Calculated properties

According to r²SCAN, intermetallic Sc4Ni2PdAu in R-3m, no. 166 has a resistivity times mean free path along worst axis of 10.5 ×10⁻¹⁶ Ω m².

According to r²SCAN, intermetallic TiNi5Zn2 in I4/mmm, no. 139 has a resistivity times mean free path along worst axis of 14.1 ×10⁻¹⁶ Ω m².

At the r2SCAN+rVV10 level, rubidium gallium arsenide (Rb5GaAs2) in R-3m, no. 166 shows a resistivity times mean free path along worst axis of 63.0 ×10⁻¹⁶ Ω m².

At the r²SCAN level, lanthanum gold zinc germanide (La2AuZn4Ge3) in P-4m2, no. 115 shows a resistivity times mean free path along worst axis of 147 ×10⁻¹⁶ Ω m².

According to r²SCAN, intermetallic MgRhIn4 in Pmma, no. 51 has a resistivity times mean free path along worst axis of 24.9 ×10⁻¹⁶ Ω m².

According to r²SCAN, CrPd5Cu2 in Pbam has a resistivity times mean free path along worst axis of 17.4 ×10⁻¹⁶ Ω m² and a spin polarisation of current of 2 %.

According to r²SCAN, TiPd6Au2 in C2/m has a resistivity times mean free path along worst axis of 23.0 ×10⁻¹⁶ Ω m².

At the r²SCAN level, intermetallic NiPd2Cu6 in C2/m, no. 12 shows a resistivity times mean free path along worst axis of 15.8 ×10⁻¹⁶ Ω m².

At the r²SCAN level, intermetallic Ca2Au3Zn4In in P-4m2, no. 115 shows a resistivity times mean free path along worst axis of 26.1 ×10⁻¹⁶ Ω m².

At the r²SCAN level, neptunium hafnium zirconium nitride (Np3HfZr2N6) in C2/m, no. 12 shows a resistivity times mean free path along worst axis of 36.6 ×10⁻¹⁶ Ω m².

According to r2SCAN+rVV10, MoHS in P21/m, no. 11 has a resistivity times mean free path along worst axis of 159 ×10⁻¹⁶ Ω m².

According to r²SCAN, strontium monosilicide (SrSi) in Cmcm, no. 63 has a resistivity times mean free path along worst axis of 64.1 ×10⁻¹⁶ Ω m².

At the r²SCAN level, intermetallic YPt6Zn in P4/mmm, no. 123 shows a resistivity times mean free path along worst axis of 12.3 ×10⁻¹⁶ Ω m².

According to r²SCAN, scandium gold nitride (Sc7Au3N2) in Cmmm, no. 65 has a resistivity times mean free path along worst axis of 48.3 ×10⁻¹⁶ Ω m².

According to r²SCAN, Pt4GaAl3 in R3 has a resistivity times mean free path along worst axis of 33.2 ×10⁻¹⁶ Ω m².

According to r²SCAN, NiPtAu in I4mm has a resistivity times mean free path along worst axis of 20.4 ×10⁻¹⁶ Ω m².

At the r²SCAN level, intermetallic Hf4NiRh in I422, no. 97 shows a resistivity times mean free path along worst axis of 16.1 ×10⁻¹⁶ Ω m².

At the r²SCAN level, intermetallic SrNi2RuGa4 in R-3m, no. 166 shows a resistivity times mean free path along worst axis of 75.4 ×10⁻¹⁶ Ω m².

At the r²SCAN level, manganese palladium titanium selenide (MnPdTiSe4) in Cm, no. 8 shows a resistivity times mean free path along worst axis of 36.7 ×10⁻¹⁶ Ω m² and a spin polarisation of current of 13 %.

According to r²SCAN, intermetallic BaSrGa2Al2 in P4mm, no. 99 has a resistivity times mean free path along worst axis of 250 ×10⁻¹⁶ Ω m².

At the r²SCAN level, NbPS in Immm, no. 71 shows a resistivity times mean free path along worst axis of 49.1 ×10⁻¹⁶ Ω m².

According to r²SCAN, Au2PdAl in Fmmm has a resistivity times mean free path along worst axis of 15.9 ×10⁻¹⁶ Ω m².

At the r²SCAN level, intermetallic HfTi4Al in Cmmm, no. 65 shows a resistivity times mean free path along worst axis of 16.0 ×10⁻¹⁶ Ω m².

At the r²SCAN level, intermetallic CaLaAl in R-3m, no. 166 shows a resistivity times mean free path along worst axis of 470 ×10⁻¹⁶ Ω m².

At the r²SCAN level, EuCo9Si2 in I41/amd shows a resistivity times mean free path along worst axis of 20.4 ×10⁻¹⁶ Ω m² and a spin polarisation of current of 67 %.

At the r²SCAN level, intermetallic MgAg5Au5 in P-1, no. 2 shows a resistivity times mean free path along worst axis of 17.7 ×10⁻¹⁶ Ω m².

At the r²SCAN level, intermetallic Sr4Pt2Au in R-3m, no. 166 shows a resistivity times mean free path along worst axis of 25.4 ×10⁻¹⁶ Ω m².

At the r²SCAN level, copper iron iridium sulfide (CuFeIrS4) in Imma, no. 74 shows a resistivity times mean free path along worst axis of 323 ×10⁻¹⁶ Ω m².

At the r²SCAN level, nickel aluminum arsenide (Ni6AlAs) in P4/mmm, no. 123 shows a resistivity times mean free path along worst axis of 22.8 ×10⁻¹⁶ Ω m² and a spin polarisation of current of 11 %.

At the r²SCAN level, intermetallic NiAl2 in I4/mmm, no. 139 shows a resistivity times mean free path along worst axis of 14.1 ×10⁻¹⁶ Ω m².

According to r²SCAN, intermetallic CuAgZn2 in P4/mmm, no. 123 has a resistivity times mean free path along worst axis of 8.37 ×10⁻¹⁶ Ω m².

According to r²SCAN, intermetallic HfZn11Al in C2/m, no. 12 has a resistivity times mean free path along worst axis of 22.2 ×10⁻¹⁶ Ω m².